HSEsol run on In2Ga2As3Sb (Cm), (010) surface, 10.6 Å film finished: computed smallest direct gap = 1.182 eV